First-principles data

AuInTe4 in C2/m, #12, -1.5% isotropic strain within the (001) plane / GGA-PBEsol / a: 12.70 angstrom / b-axis lattice constant: 4.157 angstrom / c lattice constant: 7.271 angstrom / ρ_calc: 8.416 g/cm³ / avg. NN distance rNN: 2.804 angstrom / shortest In nearest-neighbour distance: 2.905 angstrom